Calculated properties

Pd2BiAs (No. 166) by DFT (r2SCAN) -> colour parameter L* 83, a* (CIELAB colour) 4, CIELAB b* 6, CIELAB chroma C* 7
La2Pt6P (No. 12) by DFT (r2SCAN) -> P 3p orbital occupancy per atom 3.4, DOS-weighted average of E − EF over occupied P 3p states -5.46 eV